DFT results

CaMg3Se4 (space group Cm), -1.2% uniaxial strain along [010] by PBEsol => energy relative to the unstrained structure 0.401 meV atom⁻¹, uniaxial tensile stress (negative in compression) -0.375 GPa
SnS2 (space group R-3m), +1.5% uniaxial strain along [1-100] by rVV10 => energy relative to the unstrained structure 1.633 meV atom⁻¹, uniaxial tensile stress (negative in compression) 1.467 GPa
InS (space group R-3m), +3% shear strain between [11-20] and [0001] by LDA => energy relative to the unstrained structure 0.936 meV atom⁻¹, stress in shear 0.390 GPa
B1 InN, -1% uniaxial strain along [111] by TM => energy relative to the unstrained structure 1.318 meV atom⁻¹, uniaxial tensile stress (negative in compression) -3.030 GPa
BaSr2CaO4 (space group Cmmm), -1.6% biaxial strain in the (001) plane by MS2 => energy relative to the unstrained structure 5.078 meV atom⁻¹, half-trace of the in-plane stress tensor (compression negative) -2.993 GPa
AcKSe2 (space group R-3m), -3% biaxial strain in the (0001) plane, other dimensions held by PET-MAD-S 1.6 (machine-learned potential) => energy relative to the unstrained structure 16.96 meV atom⁻¹, half-trace of the in-plane stress tensor (compression negative) -2.816 GPa
InO (space group I4/mmm), +1% biaxial strain in the (001) plane by PET-OMAD-S+D3(BJ) (machine-learned potential) => energy relative to the unstrained structure 1.814 meV atom⁻¹, half-trace of the in-plane stress tensor (compression negative) 1.595 GPa
Mg2Zn2STe3 (space group Pmm2), +1% uniaxial strain along [100] by PBEsol+U => energy relative to the unstrained structure 0.390 meV atom⁻¹, uniaxial tensile stress (negative in compression) 0.505 GPa
Sr2P2O7 (space group C2/m), +3.38% shear strain between [001] and [010] by MACE-MPA-0 (machine-learned potential) => energy relative to the unstrained structure 1.824 meV atom⁻¹, stress in shear 1.136 GPa
TaInS2 (space group P-6m2), +2.4% uniaxial strain along [0001], other dimensions held by TM (remark: doubtful) => energy relative to the unstrained structure 5.165 meV atom⁻¹
MgZn2O3 (space group I4/mmm), +2.25% biaxial strain in the (001) plane, other dimensions held by WC => energy relative to the unstrained structure 11.51 meV atom⁻¹, half-trace of the in-plane stress tensor (compression negative) 7.912 GPa
CsCu2BiCl6 (space group R-3), -3% uniaxial strain along [0001] by r²SCAN => energy relative to the unstrained structure 0.515 meV atom⁻¹, uniaxial tensile stress (negative in compression) -0.141 GPa